r2SCAN predicts that PbHfSiO5 (C2/c) (+0.75% biaxial strain in the (100) plane) has a hole mass (harmonic mean over directions) of 1.332 m_e, an energy relative to the unstrained cell of 1.300 meV/atom and a mean in-plane stress, positive in tension of 2.339 GPa. LDA predicts that C20H16 (P-1) (at 3 GPa) (remark: doubtful) has a hole mass (harmonic mean over directions) of 2.386 m_e. r2SCAN predicts that SrLaAgSTe2 (Cmcm) has a hole mass (harmonic mean over directions) of 0.574 m_e. LDA gives K2NiF4-type calcium orthogermanate (-0.75% biaxial strain in the (001) plane) a hole mass (harmonic mean over directions) of 1.192 m_e, an energy relative to the unstrained cell of 1.365 meV/atom and a mean in-plane stress, positive in tension of -2.332 GPa. MS0 gives nitrogen (Immm) (remark: doubtful) a hole mass (harmonic mean over directions) of 6.709 m_e. PBEsol predicts that hexagonal delafossite YCuO2 (-1.2% biaxial strain in the (10-10) plane) (remark: doubtful) has a hole mass (harmonic mean over directions) of 1.562 m_e. LDA gives C2Cl4N3P (Cmcm) (at 2 GPa) a hole mass (harmonic mean over directions) of 1.688 m_e. rVV10 predicts that C3H9ClPb (P21/m) (at 4 GPa) (remark: doubtful) has a hole mass (harmonic mean over directions) of 1.787 m_e. LDA gives C10H10Br2O2 (Cc) (at 2 GPa) a hole mass (harmonic mean over directions) of 3.098 m_e. TPSS gives Ba2ScBiO6 (R-3) (on the lattice of Pb2ScBiO6) (remark: doubtful) a hole mass (harmonic mean over directions) of 2.243 m_e. SCAN+rVV10 predicts that C4H12F4O2Se2Sn2 (P-1) has a hole mass (harmonic mean over directions) of 2.278 m_e. PBEsol gives Ba3ZrTi2O9 (Pmm2) (at 3 GPa) (remark: doubtful) a hole mass (harmonic mean over directions) of 1.261 m_e. PBEsol+SOC predicts that Li2PbF6 (P-31m) (remark: doubtful) has a hole mass (harmonic mean over directions) of 5.995 m_e. PBEsol gives Al7P6Sb (Cm) (+0.75% uniaxial strain along [010]) a hole mass (harmonic mean over directions) of 0.353 m_e, an energy relative to the unstrained cell of 0.410 meV/atom and a uniaxial stress, positive in tension of 0.849 GPa. EV93 predicts that TlAlW2O8 (P-3m1) (remark: doubtful) has a hole mass (harmonic mean over directions) of 2.719 m_e. r2SCAN predicts that Ga2SiGeO6 (P31m) (at 12 GPa) has a hole mass (harmonic mean over directions) of 0.947 m_e.